We ran r2SCAN meta-GGA on the (112) surface of Sr3Au8 (space group Immm) and found that its surface energy per unit area is 0.66 J/m^2.
We ran r2SCAN meta-GGA on ordered GaSb₀.₂₅As₀.₇₅(310) (space group P-43m, No. 215) and found that its surface energy per unit area is 0.77 J/m^2.
We ran r²SCAN+U on MnAg₂F₆(0001) (space group P-3, No. 147) and found that its surface energy per unit area is 0.27 J/m^2.
We ran r2SCAN meta-GGA on RuFeNd(101) (space group Imma, No. 74) and found that its surface energy per unit area is 1.46 J/m^2.
When Ru₃Sr₂O₈(111) (space group C2/m, No. 12) is calculated with r2SCAN meta-GGA, the surface energy per unit area is 0.92 J/m^2.
We ran r2SCAN meta-GGA on the (110) surface of NaBH4 (space group Pnma) and found that its surface energy per unit area is 0.20 J/m^2.
When the (011) surface of Mn2CoGe (space group Imm2) is calculated with r2SCAN meta-GGA, the surface energy per unit area is 1.71 J/m^2.
When the (110) surface of half-Heusler MnNiSb (space group F-43m) is calculated with r2SCAN meta-GGA, the surface energy per unit area is 1.31 J/m^2.
We ran r²SCAN+U on MnMg₃O₄(001) (space group I4/mmm, No. 139) and found that its surface energy per unit area is 0.99 J/m^2.
We ran r2SCAN meta-GGA on AlNiHf(0001) (space group P-62m, No. 189) (no spin) and found that its surface energy per unit area is 2.29 J/m^2.
When AlTeI(101) (space group P2₁/c, No. 14) is calculated with r2SCAN meta-GGA, the surface energy per unit area is 0.10 J/m^2.
When the (101) surface of Sr2CaP4 (space group Fdd2) is calculated with r2SCAN meta-GGA, the surface energy per unit area is 0.65 J/m^2.
We ran DFT (PBEsol) on Sc₃PbN₂(0001) (space group P6₃/mmc, No. 194) and found that its surface energy per unit area is 1.67 J/m^2.
We ran r2SCAN meta-GGA on the (010) surface of TiV5 (space group C2/m) and found that its surface energy per unit area is 2.28 J/m^2.
We ran r²SCAN+U on sarcopside-type Ni₃P₂O₈(102) (space group P2₁/c, No. 14) and found that its surface energy per unit area is 0.70 J/m^2.
When the (021) surface of Ni3B (space group Pnma) (no spin) is calculated with r2SCAN meta-GGA, the surface energy per unit area is 2.57 J/m^2.
We ran r²SCAN+rVV10 on MgBa₂P₂(023) (space group Cmc2₁, No. 36) (remark: may be polar) and found that its surface energy per unit area is 0.79 J/m^2.
We ran r2SCAN meta-GGA on Zn₃LiCsO₄(100) (space group Cm, No. 8) (remark: may be polar) and found that its surface energy per unit area is 0.54 J/m^2.
We ran r2SCAN meta-GGA on NiRe(102) (space group P4/mmm, No. 123) (no spin) and found that its surface energy per unit area is 2.88 J/m^2.
When NaK₂Cl₃(10-12) (space group P-3m1, No. 164) is calculated with r2SCAN meta-GGA, the surface energy per unit area is 0.15 J/m^2.
We ran r2SCAN meta-GGA on La₂Sr₂O₅(001) (space group Cmce, No. 64) and found that its surface energy per unit area is 0.99 J/m^2.
We ran r2SCAN meta-GGA on ZrCa₆S₈(311) (space group Fm-3m, No. 225) and found that its surface energy per unit area is 0.89 J/m^2.
We ran r2SCAN meta-GGA on AlGa₂Mn₅(114) (space group I4/mmm, No. 139) and found that its surface energy per unit area is 1.36 J/m^2.
We ran r2SCAN meta-GGA on ZrNi₄Cu₃O₁₂(310) (space group Im-3, No. 204) and found that its surface energy per unit area is 1.56 J/m^2.